Calculated properties

Crystal & Space group & Functional & Result \\
\hline
K$_{2}$GeSeS$_{2}$ & P$\bar{1}$, No. 2 & r2SCAN+rVV10 & shortest Ge–S bond length 2.16 Å; shortest Ge–Se bond length 2.29 Å; shortest K–S bond length 3.20 Å \\
Ca8Pd2Sn & C2/m & r²SCAN & shortest Ca–Pd bond length 2.97 Å; shortest Ca–Sn bond length 3.30 Å \\
Ba$_{3}$PdAg$_{2}$ & Pnma, No. 62 & r²SCAN & shortest Pd–Ag bond length 2.85 Å; shortest Ba–Pd bond length 3.25 Å \\
CuMnTeO6 & Pc & r2SCAN+U & shortest Mn–O bond length 1.89 Å; shortest Te–O bond length 1.92 Å; shortest Cu–O bond length 1.95 Å \\
Sr$_{6}$GaN$_{2}$ & C2/m, No. 12 & r2SCAN+rVV10 & shortest Sr–N bond length 2.53 Å; shortest Sr–Ga bond length 3.17 Å \\
IrZn$_{2}$ & I4/mmm, No. 139 & r²SCAN & shortest Ir–Zn bond length 2.60 Å \\
K$_{2}$Dy$_{2}$NpSe$_{6}$ & C2/m, No. 12 & r2SCAN+rVV10 & shortest Np–Se bond length 2.83 Å; shortest Dy–Se bond length 2.86 Å; shortest K–Se bond length 3.29 Å \\
La4In3Sn & I4/mmm & r²SCAN & shortest La–In bond length 3.40 Å; shortest La–Sn bond length 3.42 Å \\
Ca$_{3}$Pd$_{2}$In$_{2}$ & Pbcm, No. 57 & r²SCAN & shortest Pd–In bond length 2.72 Å; shortest Ca–Pd bond length 3.02 Å; shortest Ca–In bond length 3.20 Å \\
ordered Mg$_{3}$In$_{0.8}$Al$_{0.2}$ & P4/mmm, No. 123 & r²SCAN & shortest Mg–Al bond length 3.07 Å; shortest Mg–Mg distance 3.07 Å; shortest Mg–In bond length 3.14 Å \\
LuFe$_{4}$B & P6/mmm, No. 191 & r²SCAN & shortest Fe–B bond length 2.09 Å; shortest Fe–Fe distance 2.47 Å; shortest Lu–B bond length 2.89 Å; shortest Lu–Fe bond length 2.89 Å \\
Cu$_{3}$Ni$_{4}$NbO$_{12}$ & Cm, No. 8 & r2SCAN+U & shortest Cu–O bond length 1.81 Å; shortest Ni–O bond length 1.86 Å; shortest Nb–O bond length 2.10 Å \\
BaInTeO$_{6}$ & P312, No. 149 & r²SCAN & shortest Te–O bond length 1.93 Å; shortest In–O bond length 2.15 Å; shortest Ba–O bond length 2.71 Å \\
BaAu$_{5}$Si$_{2}$ & Immm, No. 71 & r²SCAN & shortest Au–Si bond length 2.42 Å; shortest Ba–Si bond length 3.48 Å \\
Cr3Si4 & I4/mmm & r²SCAN & shortest Cr–Si bond length 2.43 Å; shortest Si–Si distance 2.44 Å \\
Al$_{2}$Am$_{6}$SiS$_{14}$ & P3, No. 143 & r²SCAN & shortest Si–S bond length 2.11 Å; shortest Al–S bond length 2.23 Å; shortest Am–S bond length 2.76 Å \\
BaAuBi & P6$_{3}$/mmc, No. 194 & r2SCAN+rVV10 & shortest Au–Bi bond length 2.83 Å; shortest Ba–Bi bond length 3.66 Å \\
CuAsF$_{5}$ & C2/c, No. 15 & r2SCAN+rVV10 & shortest As–F bond length 1.75 Å; shortest Cu–F bond length 1.87 Å \\
Tl2BaUCl8 & Pmmm & r2SCAN+rVV10 & shortest U–Cl bond length 2.70 Å; shortest Ba–Cl bond length 3.09 Å; shortest Tl–Cl bond length 3.10 Å \\
Ca$_{2}$MgAu$_{6}$ & P$\bar{3}$m1, No. 164 & r²SCAN & shortest Mg–Au bond length 2.65 Å; shortest Ca–Au bond length 3.14 Å \\
Fe$_{2}$(HPO$_{3}$)$_{3}$ & P6$_{3}$/m, No. 176 & r2SCAN+U & shortest H–P bond length 1.40 Å; shortest P–O bond length 1.52 Å; shortest Fe–O bond length 1.93 Å \\
Tm$_{6}$Cu$_{16}$Al$_{7}$ & Fm$\bar{3}$m, No. 225 & r²SCAN & shortest Cu–Al bond length 2.48 Å; shortest Tm–Cu bond length 2.90 Å \\
Ca$_{2}$Pt$_{7}$Ga$_{12}$ & P$\bar{6}$, No. 174 & r²SCAN & shortest Pt–Ga bond length 2.50 Å; shortest Ca–Ga bond length 3.16 Å; shortest Ca–Pt bond length 3.16 Å \\
Pb$_{2}$InNpO$_{8}$ & Cmmm, No. 65 & r²SCAN & shortest Np–O bond length 2.07 Å; shortest In–O bond length 2.11 Å; shortest Pb–O bond length 2.18 Å \\